First-principles data

niobium [Fd$\bar{3}$m] by PET-OMAD-S (machine-learned potential) (remark: without LO-TO splitting) -> maximum zone-center phonon frequency (no LO-TO splitting) 308 cm⁻¹
Se$_3$SnTe$_2$Zn$_4$ [Cm] by PBEsol -> lowest optical phonon frequency at Γ (imaginary shown as negative) 37.93 cm⁻¹, direction-averaged optical dielectric constant 9.642, static refractive index n(0) averaged over directions 3.105
In$_2$O$_7$Ti$_2$ [C2/m], -3% biaxial strain in the (001) plane by HSE06 -> calculated energy gap 4.85 eV
NiAs-type magnesium selenide by PBEsol -> calculated energy gap 2.35 eV; vs measured: MgSe (zincblende, F-43m): band gap 4.0 eV
CaHfNa$_2$Te$_4$ [P2/m], at 2 GPa by PBEsol (remark: without LO-TO splitting) -> maximum zone-center phonon frequency (no LO-TO splitting) 220 cm⁻¹
RbAuF6 [R-3m] by r²SCAN -> lowest optical phonon frequency at Γ (imaginary shown as negative) -46.55 cm⁻¹, direction-averaged optical dielectric constant 2.378, static refractive index n(0) averaged over directions 1.542, refractive index difference n$_e$ − n$_o$ 0.039
Au$_2$BiIn$_2$Sb [P$\bar{4}$m2], +3% biaxial strain in the (001) plane by r²SCAN -> lattice parameter along the a axis 4.922 Å, lattice constant c 6.543 Å, theoretical density 9.996 g cm⁻³, average distance from each atom to its closest neighbor 2.929 Å, minimum first-shell coordination distance d$_{min}$ of Sb 3.044 Å, longest center-to-vertex distance in the Sb coordination polyhedron 3.481 Å
magnesium sulfate [I$\bar{4}$] by HISS -> lowest optical phonon frequency at Γ (imaginary shown as negative) 71.12 cm⁻¹
Bi<sub>3</sub>AlSe<sub>6</sub> [R3m, rhombohedral] by rVV10 -> lowest optical phonon frequency at Γ (imaginary shown as negative) 18.42 cm⁻¹
LiCa2PSe [P4/mmm], -4.5% biaxial strain in the (001) plane by PBEsol (remark: without LO-TO splitting) -> maximum zone-center phonon frequency (no LO-TO splitting) 703 cm⁻¹
CuGaSSe [Cc] by PBEsol+U -> average electron effective mass 0.11 m₀
MgSeTe$_3$Zn$_3$ [R3m] by mBJ -> average electron effective mass 0.18 m₀
GaN$_2$Y [P$\bar{4}$m2], +1% uniaxial strain along [100] by PET-OMAD-S (machine-learned potential) -> V/N 14.5 A^3/atom
cesium lithium aluminum chloride Cs<sub>2</sub>LiAlCl<sub>6</sub> [Fm-3m, cubic], +2.25% (111) biaxial strain, out-of-plane dimension fixed by vdW-DF-cx (remark: without LO-TO splitting) -> maximum zone-center phonon frequency (no LO-TO splitting) 339 cm⁻¹
C$_4$MgN$_4$S$_4$Zn [I$\bar{4}$] by r²SCAN0 -> calculated lowest direct bandgap 6.504 eV
ZnPbTe2 [P-4m2] by LDA -> highest zone-center phonon frequency of the computed cell 164.8 cm⁻¹
BaCa$_6$KLa$_3$Sr [I4mm] by HISS -> average DOS within approximately ±0.4 eV of the Fermi level 1.099 states/eV per atom, ΔH$_{mix}$ relative to Ba$_2$SrLa$_3$Ca$_6$ (I4mm) and K$_2$SrLa$_3$Ca$_6$ (I4mm) 13.53 meV atom⁻¹
HKSe [I4mm] by vdW-DF2 -> lowest optical phonon frequency at Γ (imaginary shown as negative) -124.2 cm⁻¹
AgZn$_2$Zr [Fm$\bar{3}$m] by r²SCAN+SOC -> heat of formation -0.18 eV/atom
ZrTe [P-6m2], +1.6% biaxial strain in the (10-10) plane by PBEsol -> average DOS within approximately ±0.2 eV of the Fermi level 0.131 states/eV per atom, strain energy E$_s$ 6.780 meV atom⁻¹, average in-plane normal stress (+ tensile, − compressive) 2.957 GPa, mean carrier speed at the Fermi energy 2.715 10⁵ m/s
Mn$_4$PtTa [F$\bar{4}$3m] by PET-OMat-S (machine-learned potential) -> V/N 12.8 A^3/atom
beta′-molybdenum trioxide by r²SCAN -> minimum first-shell coordination distance d$_{min}$ of Mo 1.720 Å, longest center-to-vertex distance in the Mo coordination polyhedron 2.283 Å
VIr2Rh [P4/mmm], -1% biaxial strain in the (110) plane by r²SCAN -> lowest optical phonon frequency at Γ (imaginary shown as negative) 122.1 cm⁻¹
NiRu2 [P-3m1], on the lattice of NiCu2 by r²SCAN+rVV10 -> basal-plane ρλ 3.547 10⁻¹⁶ Ω m², ρ$_0$ × λ (∥ c) 4.530 10⁻¹⁶ Ω m²